Simulation summary

Task: estimate the r²SCAN+rVV10 with HSE06 band edges result for a film of cubic CdTe(111)B on SnSe(100) [Pnma].
Answer: valence band discontinuity ΔEv (positive if higher in CdTe) 0.0793 eV and conduction band discontinuity ΔEc (positive if higher in CdTe) 0.388 eV

Q: What does r²SCAN+rVV10 with HSE06 band edges give for a film of cubic LiF(100) on orthorhombic Bi2Al4O9(001)?
A: The valence band discontinuity ΔEv (positive if higher in LiF) is -3.16 eV and the conduction band discontinuity ΔEc (positive if higher in LiF) is 4.83 eV.